Simulation summary

Compound; Space group; System; Theory; Remark; Result; experiment
Co3NiSi8; Cmmm; neutral Si vacancy (next to 2 Co and 2 Ni), 24-atom cell, from the pure elements; GGA-PBEsol; -; ΔE_f 2.69 eV; -
tin(IV) oxide (SnO2); P3121, trigonal; (0001)-oriented surface, 6.3 Å film; HSE; -; calculated minimum direct band gap 2.935 eV; SnO2 (P42/mnm): band gap 3.7 eV (n-type)
fcc copper; -; (110)-oriented surface, 5.0 Å film; GGA-PBE; doubtful; average DOS within approximately ±0.2 eV of the Fermi level 0.347 states/eV per atom; -
indium monoantimonide-I; -; (110)-oriented surface, 9.2 Å film; GGA-PBE; -; ionization energy 4.51 eV; ionisation energy 4.77 eV (single crystal, (110) face, 300 K, p-type, 5e14 cm-3, photoelectric emission)
ordered MoSSe0.25Te0.75; P3m1, trigonal; Br atom occupying a Te lattice site (Br_Te) (site 3 of 3), 1 in 9; rev-vdW-DF2; doubtful; "net spin magnetisation per cell 0.369 Bohr magnetons; highest spin magnetic moment among all atomic sites 0.078 Bohr magnetons"; -
copper monoxide (CuO); P42/mmc, tetragonal; neutral Cu vacancy (V_Cu), 32-atom cell; GGA-PBEsol; -; "average outward movement of the atoms coordinating the defect site 0.178 Å; largest displacement magnitude among host-lattice atoms 0.182 Å"; -
NbSi3C4; P3m1; -; PW91; -; average DOS within approximately ±0.4 eV of the Fermi level 0.252 states/eV per atom; -
GeSb2Se2Te2; R3m, rhombohedral; free-standing 2D crystal, 1 layer; r²SCAN; -; calculated band-gap energy 0.81 eV; -
WMo2; Cmcm; (001) surface, 8.9 Å film; GGA-PBEsol; -; average DOS within approximately ±0.2 eV of the Fermi level 0.904 states/eV per atom; -
B1 sodium iodide; -; (110)-oriented surface, 11.3 Å film; GGA-PBEsol; -; CBM depth below vacuum 2.37 eV; NaI (Fm-3m): electron affinity 1.5 eV
ordered AgBr0.5Cl0.5; P4/mmm, tetragonal; -; GGA-PBEsol; -; "mean electronic dielectric constant ε_∞ 5.960; n_avg (long-wavelength limit, mean over directions) 2.441"; -
ordered Si0.5Ge0.25Sn0.25; R3m, rhombohedral; B atom occupying a Si lattice site (B_Si) (next to 1 Ge and 3 Sn), 1 in 14; PET-OMat-S (machine-learned potential); -; energy of substitution 0.47 eV; -
HgAg3; Pm-3m, cubic; (111)-oriented surface, 9.4 Å film; LDA; -; "mean nearest-neighbour distance 2.857 Å; film thickness (nucleus to nucleus) 7.364 Å; smallest interatomic separation 2.850 Å"; -
CoFe; -; (110) thin film, about 12 Å thick, with Ti for the outermost Fe; GGA-PBEsol; -; "average DOS within approximately ±0.2 eV of the Fermi level 0.917 states/eV per atom; DOS spin polarization near E_F -32.73 %; highest spin magnetic moment among all atomic sites 2.582 Bohr magnetons"; -
Sn2GeSeTe2; P3m1; -; PET-OMat-S (machine-learned potential); -; incompressibility 29 GPa; -
Ag2CuSn; Pmmn; (100) surface, 9.4 Å film; RPBE; -; work function φ 4.17 eV; -
HfNI; R-3m; sheet, 1 layer; r²SCAN; -; ionization energy 5.25 eV; -
HfSn2GeO8; P2/m, monoclinic; -; LDA; -; hole conductivity effective mass (directional harmonic mean) 1.650 m_e; -
ordered Ge0.4Si0.6; C2/m, monoclinic; (001)-oriented surface, 10.6 Å film, hydrogen-capped; RPBE; -; ionization energy 4.77 eV; -
Y2Ti2GeSi; P4mm; neutral Si vacancy, 24-atom cell; LDA; -; "average outward movement of the atoms coordinating the defect site 0.013 Å; largest displacement magnitude among host-lattice atoms 0.026 Å"; -
titanium monosulphide (TiS); P-6m2, hexagonal; (11-20)-oriented surface, 6.4 Å film; MACE-MPA-0 (machine-learned potential); -; surface energy 1.37 J m⁻²; -
Ge3Sn2SiN8; Pm; -; PET-OMat-S (machine-learned potential); -; "Voigt–Reuss–Hill shear modulus 65.38 GPa; VRH Young's modulus 171.5 GPa; highest Γ-point phonon frequency of the simulation cell 901.0 cm-1; excess enthalpy over a mechanical mixture of Pm Ge3Si3N8 and Pm Ge3Sn3N8 13.63 meV atom⁻¹; Hill-averaged Poisson ratio 0.312; empirically predicted hardness H_V 9.872 GPa"; -
Si7C; P-43m, cubic; neutral C vacancy (V_C), 32-atom cell, Si-rich; revTPSS; doubtful: it includes the strain energy of another functional's geometry; ΔE_f 3.07 eV; -
α-KHF2; I4/mcm; (100) surface, 5.5 Å film; r²SCAN; -; calculated band-gap energy 7.93 eV; -
Al3As2Sb; P3m1; (11-20) surface, 8.3 Å film; HSE06@PBE; -; calculated minimum direct band gap 1.776 eV; -
3R-copper indium oxide; -; (11-20)-oriented surface, 6.7 Å film; r²SCAN; -; CBM depth below vacuum 4.10 eV; -
KCdSb; P4/nmm, tetragonal; (100)-oriented surface, 9.6 Å film; GGA-PBEsol; -; surface energy 0.37 J m⁻²; -
Ge5Si; R3; neutral Ge vacancy (site 5 of 6), 24-atom cell, Si-rich; GGA-PBE; doubtful; ΔE_f 2.25 eV; -
ordered Hf0.5Zr0.5S2; P21/m, monoclinic; free-standing 2D crystal, 2 layers; vdW-DF; -; ionization energy 6.37 eV; -
CdHgSSe; P3m1; -; GGA-PBE; without LO-TO splitting; highest Γ-point phonon frequency 232 cm-1; -
Nb4CN; P21/m, monoclinic; (010)-oriented surface, 6.2 Å film; r²SCAN+rVV10; -; calculated band-gap energy 0.00 eV; -
Al3GaTe2SeS; P3m1; -; LDA; -; hole conductivity effective mass (directional harmonic mean) 0.278 m_e; -